DFT results

We ran HSE06 on r2SCAN geometries on an O atom (bonded to 2 In, 1 Ga and 1 Zn; 3.29 Å from the defect) at interstitial H (charge -1; as a hydroxyl; nearest metals Ga at 2.2 Å, Zn at 2.4 Å, In at 2.7 Å, Ga at 2.8 Å and Zn at 2.9 Å) in low-density a-InGaZnO4 (ρ = 5.53 g/cm³) (remark: such values missed their lab check; a learned potential made the glass; metals trap two of the electrons, and in HSE06 such forms are almost never as stable as charge +1; includes a lasting rearrangement of the glass) and found that its quadrupole coupling C_Q of ¹⁷O is -0.90 MHz.
We ran LAK on r2SCAN geometries on an O atom (bonded to 1 In, 2 Ga and 1 Zn; 3.75 Å from the defect) at an O vacancy holding one H (charge -1; as H on metal; the missing O was bonded to 2 In, 1 Ga and 1 Zn; nearest metals In at 2.0 Å, In at 2.2 Å, Ga at 2.2 Å, Zn at 2.3 Å and Ga at 3.5 Å) in amorphous In-Ga-Zn-O (In:Ga:Zn = 1:3:2) (remark: such values missed their lab check; a learned potential made the glass; metals trap two of the electrons, and in HSE06 such forms are almost never as stable as charge +1) and found that its quadrupole coupling C_Q of ¹⁷O is -2.26 MHz.